First-principles data

Calculations on V_Te⁰ (site 2 of 4) in triclinic Ge₃STe₂ (P1, triclinic) (relative to the pure elements, supercell of 48 atoms) with r²SCAN (remark: doubtful: it includes the strain energy of another functional's geometry) yield a formation energy of 0.7 eV.
Calculations on the tetragonal NaAg₂AsO₄(100) surface (I4̄2m, tetragonal) (t_film = 9.9 Å) with HSE yield an ionization potential of 6.6 eV.
With r2SCAN+D3(BJ)-ATM, we obtain for Ge_In (site 1 of 2) in rhombohedral CsInBr₃ (R3̄, rhombohedral) (substitution level 1/6) a substitution energy of 1.4 eV.
Calculations on BaPdSiGe2 (I4mm) with r²SCAN yield a formation energy of -0.6 eV per atom.
With r²SCAN, we obtain for the orthorhombic PtSi₂(010) surface (Pnnm, orthorhombic) (t_film = 12.0 Å) a mean distance to the nearest neighbour of 2.359 Å, a distance between the film's outermost nuclei of 10.28 Å and a shortest distance between two atoms of 2.320 Å.
With GGA-PBEsol, we obtain for hexagonal Ti₄Ir₃ (P6₃/m, hexagonal) a lowest optical phonon at the zone centre (negative if imaginary) of 100.5 cm⁻¹.
With GGA-PBEsol, we obtain for rhombohedral Sr₃CaPt₂Pd (R3m, rhombohedral) a density of states within about 0.4 eV of the Fermi level of 0.324 states/eV per atom, a shear modulus (Hill average) of 21.04 GPa, a Young's modulus (Hill average) of 55.27 GPa, a highest zone-centre vibration of the computed cell of 179.0 cm⁻¹, an energy of mixing from Ca4Pt2Pd and Sr4Pt2Pd in the R-3m structure of 18.30 meV/atom and a Poisson's ratio (Hill average) of 0.313.
With r2SCAN+SOC, we obtain for the cubic CaMgAgGa(110) surface (F4̄3m, cubic) (t_film = 7.3 Å) a density of states within about 0.2 eV of the Fermi level of 0.514 states/eV per atom.
Calculations on Mg_Ti (site 2 of 2) in rhombohedral Ti₄TaV₃C₄ (R3m, rhombohedral) (substitution level 1/8) with GGA-PBEsol yield a substitution energy of 1.9 eV.
Calculations on the tetragonal Cd₃SnSe₄(100) surface (I4̄2m, tetragonal) (t_film = 12.5 Å) with N12 (remark: doubtful: it includes the strain energy of another functional's geometry) yield a surface energy of 0.4 J/m².
With HSE, we obtain for the rhombohedral Mg₂Pb₃S₃Se₂(112̄0) surface (R3m, rhombohedral) (t_film = 6.0 Å) an electron affinity of 4.0 eV.
Calculations on tetragonal PdNi₂Sn (P4/mmm, tetragonal) with HSE yield a density of states within about 0.4 eV of the Fermi level of 0.453 states/eV per atom, a shear modulus (Hill average) of 73.33 GPa, a Young's modulus (Hill average) of 192.8 GPa, an elastic constant C11 of 252.7 GPa, an elastic constant C12 of 138.6 GPa and an elastic constant C13 of 136.1 GPa.
With HSE, we obtain for the monoclinic CuSn₂As₃(010) surface (Cc, monoclinic) (t_film = 6.2 Å) a computed band gap of 0.0 eV.
With BEEF-vdW, we obtain for a neutral Ca interstitial in CaMg2PAs (P3m1) (30-atom cell) (remark: doubtful: the moment doesn't fit the electron count, so bands are partly filled on this k-mesh) a net spin moment of the cell of 0.667 μB and a largest spin moment on one atom of 0.041 μB.
With optB88-vdW, we obtain for trigonal TiV₃C₂P₂ (P3m1, trigonal) a density of states within about 0.4 eV of the Fermi level of 0.403 states/eV per atom.
Calculations on orthorhombic Ba₄Se₃Te (Pmmm, orthorhombic) with v2-sregTM (remark: doubtful) yield a mean electron effective mass of 0.41 electron masses.